Computed values

r2SCAN+rVV10 gives an O atom (in C4O4W; bonded to C and W) of the adsorbed product of the step W(CO)5* → W(CO)4* + CO* (earlier: W(CO)6 dissociates at its bond to CO) on clean Mo(110) (coverage 0.89 per nm²) (remark: the product may have lower forms) an O-C bond distance of 1.31 Å, an O-W bond distance of 2.05 Å and a z − z(top heavy atom of the adsorbate-free surface) of 2.8 Å.

rev-vdW-DF2 gives Ir_Ru in RuAl(100) (Al-terminated, site depth 1.3 Å) a h_Ir above the clean-surface top atomic plane of -1.27 Å, a displacement Δr of Ir from its nominal lattice site of 0.02 Å, an Ir–Al NN distance of 2.50 Å, an Ir–Ru NN distance of 2.97 Å, a Bader charge on Ir of -2.79 e and a maximal displacement magnitude among host atoms of 0.04 Å.